First-principles data

Within r²SCAN+SOC, a (110) slab of tetragonal Al1 Nb2 Ta1 in P4/mmm, no. 123 (slab thickness = 7.2 Å) is found to have a computed energy gap of 0.00 eV.

Mn4AlGa3Ge4 in I4mm was studied in DFT (r2SCAN) (remark: doubtful: the result may have an error that comes from the set-up or the analysis), where its modulus of rigidity (Hill average) equals 60.44 GPa and its VRH Young's modulus equals 127.7 GPa.

Within DFT (LDA), a sheet of HfSe2 in R-3m (2 layers) is found to have an E_vac − E_VBM of 5.55 eV.

Within DFT (PBEsol), a (101̄1) slab of trigonal Al2 Sc1 Si2 in P3̄m1, no. 164 (slab thickness = 9.3 Å) is found to have a WF of 3.76 eV.

Zr substituting for W in V6WGe in Pm-3 (1 in 4) was studied in DFT (r2SCAN), where its lattice parameter along the a axis equals 4.807 Å, its average distance from the dopant site to its 12 nearest neighbors equals 2.738 Å and its relative change in volume per atom equals 1.289 %.

S at the As position (S_As) (site 2 of 4) in orthorhombic Al1 As7 Ga6 in Imm2, no. 44 (1 in every 14 substituted) was studied in DFT (r2SCAN), where its lattice parameter along the a axis equals 4.026 Å, its b equals 28.08 Å, its c-axis length equals 5.668 Å, its average distance from the dopant site to its 4 nearest neighbors equals 2.471 Å and its relative change in volume per atom equals 0.525 %.

As measured, ZnSiP2 (I-42d) has a band gap of 2.2 eV (approximate value). Within DFT (r2SCAN), chalcopyrite ZnSiP₂ in I4̄2d, no. 122 is found to have a computed largest gap near EF of 1.556 eV and a computed electronic gap between occupied and empty levels of 1.556 eV.

Within DFT (r2SCAN), As at the Sb position (As_Sb) (site 4 of 6) in trigonal Al1 In5 Sb6 in P3m1, no. 156 (1 in every 18 substituted) is found to have a ΔE_sub of -0.09 eV.

In at the Zn position (In_Zn) in stannite Cu₂ZnGeS₄ (1 in every 5 substituted) was studied in DFT (r2SCAN), where its lattice parameter along the a axis equals 5.338 Å, its c-axis length equals 10.63 Å, its average distance from the dopant site to its 4 nearest neighbors equals 2.496 Å and its relative change in volume per atom equals 2.278 %.

The (001) surface of CoGaGe in P4/nmm (10.9 Å film) was studied in DFT (r2SCAN), where its near-Fermi-level density of states (DOS, window half-width ≈ 0.2 eV) equals 0.403 states/eV per atom and its maximum atom-resolved spin moment equals 0.767 μ_B.

Within DFT (r2SCAN), Cu at the Hg position (Cu_Hg) in orthorhombic Cd1 Hg2 S3 in Cmc2₁, no. 36 (1 in every 12 substituted) (remark: doubtful) is found to have a net magnetic moment of the simulation cell (spin only) of 0.467 μ_B and a maximum atom-resolved spin moment of 0.169 μ_B.

Within r²SCAN+D3(BJ), P substituting for Ge in La2GeBr2 in P-3m1 (1 in 7) is found to have a lattice parameter along the a axis of 4.386 Å, a c-axis length of 9.919 Å, an average distance from the dopant site to its 6 nearest neighbors of 3.036 Å and a relative change in volume per atom of -1.074 %.

Co substituting for Ir in Y4IrIn in F-43m (1 in 4) was studied in DFT (r2SCAN), where its near-Fermi-level density of states (DOS, window half-width ≈ 0.4 eV) equals 0.788 states/eV per atom.

Within DFT (PBEsol), CuPtF6 in R-3 is found to have an aggregate shear-wave velocity VS of 1.543 km s⁻¹ and a Debye temperature from elastic constants of 223.1 K.

Within r²SCAN+rVV10, a (010) slab of monoclinic Ni3 O6 Tl1 in C2/m, no. 12 (slab thickness = 12.7 Å) is found to have an EA of 5.54 eV.

Within DFT (LDA), a neutral native C interstitial (Cᵢ) in tetragonal C1 Si11 in P4̄m2, no. 115 (48-atom supercell, Si-rich conditions) (remark: doubtful: it includes the strain energy of another functional's geometry) is found to have a defect formation energy of 1.44 eV.